Simulation summary

formula & case & method & remark & p-type SBH (polarization into the interface) [eV] \\
\hline
Pca21 HfO2(001) capacitor with VO2-terminated SrVO3(001) electrodes under short-circuit boundary conditions & 8 cation planes thick, cubic perovskite SrVO3 strained to fit the film, abrupt single-domain model, polarization counted from cubic fluorite & spin-polarized r2SCAN+rVV10 on geometries relaxed without spin & the same calculation in HSE06 missed its lab check; the electrode is strained by up to 7.2%; an electrode reconstructed; sensitive to spin & 1.12 \\